DFT results

Mn3Si2V3 (R32) was studied in r2SCAN+DMFT at 600 K with a fixed double counting (remark: with mostly assumed scattering), where its paramagnetic DMFT electronic thermal conductivity at 600 K equals 28.2 W m⁻¹ K⁻¹.
Within r2SCAN0, AlNbO6Sr2 (Fm-3m) is found to have an electronic part of the relative permittivity (εel) of 3.84, a min ω_opt(Γ) of 68 1/cm and a highest zone-centre phonon wavenumber with the longitudinal-optical (LO) correction of 885 1/cm.
Li2O6WZr (R3) was studied in r2SCAN, where its electronic part of the relative permittivity at the r²SCAN level equals 4.76.
Within r2SCAN, O3Sr2Y (Immm) is found to have an electrical resistivity due to phonon scattering at 300 K in the direction of highest conductivity (r²SCAN plus any spin-orbit coupling correction) of 25.76 uOhm cm.
Ba2CuO6U (I4/m) was studied in r2SCAN+U, where its formation energy from the elements equals -2.92 eV/atom.
the Co3Ni8 (113) surface (C2/m) was studied in r2SCAN, where its WF equals 4.95 eV.
Within r2SCAN+DMFT at 600 K with no U on the anions, GeNTi2 (P6_3/mmc) is found to have a ratio of DMFT to DFT optical spectral weight up to 0.5 eV of 96 %, a visible light transmittance of a 10 nm metal film (DMFT) of 26 %, a solar absorptance αs of a planar surface (DMFT) of 39.2 %, a DMFT-calculated linear absorption coefficient for 5000 nm light of 48.5 per μm, a R(5000 nm) from DMFT of 93 % and a paramagnetic gap from the DMFT optics calculation of 0.0 eV.
Within r2SCAN, AlB4Cr3 (Pmmm) (remark: the magnetic order is undecided) is found to have a total magnetic moment per atom of 0.00 μB per atom.